GGA-PBEsol run on monoclinic BiCdPb₃ (P2₁/m) finished: average of the 12 shortest interatomic distances from the Pb site = 3.471 Å